At the DFT-r2SCAN level, the (110) surface of orthorhombic-I HfO2 (space group Pbca) shows a surface energy γ of 1.69 J/m².
At the DFT-r2SCAN level, TaHf<sub>2</sub>C (space group P-3m1) shows a theoretical density of 13.62 g/cc, an energy above the lowest-energy combination of other phases of 56 meV per atom, a cohesive energy E<sub>c</sub> of 7.60 eV atom⁻¹ and a total DOS at the Fermi energy of 0.43 per eV per atom.